First-principles data

Compound & Space group & System & Method & Remark & ΔE$_{f}$ [eV] \\
\hline
La3Al11 & C2/m & neutral La vacancy (site 2 of 2), 28-atom cell, La-rich & r2SCAN & - & 3.47 \\
Ge6Si & C2/m & neutral Ge vacancy (site 1 of 6), 42-atom cell, Si-rich & PBE & doubtful & 2.53 \\
GeSi$_{2}$N$_{4}$ & R3m & neutral missing nitrogen atom (v$_{N}$) (site 3 of 4), 28-atom host supercell, chemical potentials taken from the elemental phases & PET-OMAD-S (machine-learned potential) & - & 4.37 \\
Nb$_{3}$S$_{4}$ & P6$_{3}$/m & neutral niobium self-interstitial (Nb$_{i}$), Nb-rich limit, 28-atom supercell & PBEsol & doubtful: it includes the strain energy of another functional's geometry & 2.03 \\
TiPtSi & F-43m & neutral missing platinum atom (v$_{Pt}$), 24-atom host supercell, chemical potentials taken from the elemental phases & r2SCAN & doubtful: it includes the strain energy of another functional's geometry & 4.01 \\
ordered In$_{0.5}$GaAl$_{0.5}$S$_{3}$ & R3 & neutral indium-on-gallium antisite (In$_{Ga}$) (site 1 of 2), 30-atom host supercell, chemical potentials taken from the elemental phases & LDA & - & 0.20 \\
tuite (Ca$_{3}$P$_{2}$O$_{8}$) & - & neutral missing oxygen atom (v$_{O}$) (2-fold site), 52-atom host supercell, chemical potentials taken from the elemental phases & PBEsol & - & 4.77 \\
Sn3Ge3N8 & P-6 & neutral N vacancy (next to 2 Ge and 1 Sn), 28-atom cell, from the pure elements & PBEsol & - & 1.63 \\
CdI2-type platinum diselenide & - & neutral platinum self-interstitial (Pt$_{i}$), (0001) biaxial strain ε = -1.5%, 27-atom cell, Pt-rich limit & r²SCAN+rVV10 & doubtful: it includes the strain energy of another functional's geometry & 2.70 \\
HfZrCN & R3m & neutral N vacancy, 28-atom cell, from the pure elements & PET-OMAD-S (machine-learned potential) & - & 3.67 \\
ordered In$_{0.25}$Ga$_{0.25}$Al$_{0.5}$P & R3m & neutral phosphorus-on-gallium antisite (P$_{Ga}$), 32-atom host supercell, chemical potentials taken from the elemental phases & revPBE & doubtful: it includes the strain energy of another functional's geometry & 2.40 \\
TaMoN$_{2}$ & P3m1 & neutral molybdenum-on-tantalum antisite (Mo$_{Ta}$) (site 1 of 2), 32-atom host supercell, chemical potentials taken from the elemental phases & PET-OMat-S (machine-learned potential) & - & 0.74 \\
alpha-Al2O3 & R-3c & neutral O interstitial, 40-atom cell, Al-rich & MACE-MPA-0+D3(BJ) (machine-learned potential) & - & 9.20 \\
Mg2Zn5O7 & R3m & neutral O vacancy (site 1 of 7), 42-atom cell, from the pure elements & MACE-MPA-0 (machine-learned potential) & - & 5.87 \\
GaAl7N8 & Cm & neutral N vacancy (site 8 of 8), 32-atom cell, from the pure elements & MACE-MPA-0 (machine-learned potential) & - & 5.33 \\
TiTaW & Imma & neutral tungsten-on-tantalum antisite (W$_{Ta}$), 36-atom host supercell, chemical potentials taken from the elemental phases & r2SCAN & doubtful: it includes the strain energy of another functional's geometry & 0.39 \\
ordered Si$_{0.5}$Ge$_{0.375}$Sn$_{0.125}$ & P3m1 & neutral missing silicon atom (v$_{Si}$) (next to 3 Ge and 1 Si), 32-atom host supercell, chemical potentials taken from the elemental phases & PBE & doubtful: it includes the strain energy of another functional's geometry & 2.15 \\
In2AlP2As & P-3m1 & neutral Al vacancy, 24-atom cell, from the pure elements & LDA & - & 2.59 \\
ordered PtS$_{0.75}$Se$_{0.75}$Te$_{0.5}$ & Pm & neutral missing selenium atom (v$_{Se}$) (site 3 of 3), 24-atom host supercell, chemical potentials taken from the elemental phases & vdW-DF-cx & doubtful: it includes the strain energy of another functional's geometry & 1.69 \\
Ga$_{2}$CS & Cm & neutral sulfur-on-carbon antisite (S$_{C}$), +3.6% biaxial strain in the (10-10) plane of the ordered structure, 32-atom supercell, referenced to the pure elements & PBEsol & - & -0.98 \\
Hf3CN2 & P-3m1 & neutral C vacancy, 24-atom cell, from the pure elements & PET-OMat-S (machine-learned potential) & - & 2.11 \\
fluorite-type nickel disilicide & - & neutral missing silicon atom (v$_{Si}$), Ni-rich limit, 24-atom supercell & PET-OMat-S (machine-learned potential) & - & 0.38 \\
rock-salt yttrium nitride & Fm-3m & neutral missing yttrium atom (v$_{Y}$), Y-rich limit, 32-atom supercell & PBE & - & 8.44 \\
GaAl5P6 & P3m1 & neutral Al vacancy (site 3 of 5), 36-atom cell, from the pure elements & PBE+D3 & doubtful: it includes the strain energy of another functional's geometry & 5.14 \\
ordered HfS$_{0.25}$Se$_{1.5}$Te$_{0.25}$ & Pm & neutral missing selenium atom (v$_{Se}$) (site 1 of 6), 24-atom host supercell, chemical potentials taken from the elemental phases & PET-OMat-S+D3(BJ) (machine-learned potential) & - & 3.66 \\
ordered Mg$_{0.5}$Zn$_{0.5}$O & P3m1 & neutral missing magnesium atom (v$_{Mg}$) (site 3 of 3), 36-atom host supercell, chemical potentials taken from the elemental phases & PBEsol & - & 8.45 \\
W3MoSe8 & P-6m2 & neutral Se vacancy (site 2 of 4), 36-atom cell, from the pure elements & LDA & doubtful: it includes the strain energy of another functional's geometry & 3.25 \\
WS$_{2}$ (tungsten disulfide) & - & neutral sulfur-on-tungsten antisite (S$_{W}$) in a sheet, W-rich limit, 36-atom supercell & PBEsol & doubtful: it includes the strain energy of another functional's geometry & 7.05 \\
GeSiCSn & R3m & neutral tin-on-silicon antisite (Sn$_{Si}$), 28-atom host supercell, chemical potentials taken from the elemental phases & PBEsol & - & 1.30 \\
Li4Mg2SiSn & Cmm2 & neutral Mg-on-Li antisite (site 1 of 5), 32-atom cell, from the pure elements & SevenNet-l3i5 (machine-learned potential) & - & 0.76 \\
ordered Cd$_{0.75}$Mg$_{0.25}$Se & R-3m & neutral missing cadmium atom (v$_{Cd}$) (site 1 of 2), 32-atom host supercell, chemical potentials taken from the elemental phases & PBEsol & - & 2.30 \\
zinc-blende aluminum phosphide & - & neutral interstitial lithium (Li$_{i}$), P-rich limit, 54-atom supercell & PBE & - & 0.29 \\